First-principles data

low-density amorphous InGaZnO₄ (5.53 g/cm³), Ga atom (bonded to 4 O at 1.80 to 1.88 Å), defect-free quenched configuration #2 by LAK on r2SCAN geometries (remark: such values missed their lab check; a learned potential made the glass) => ⁷¹Ga C_Q -20.1 MHz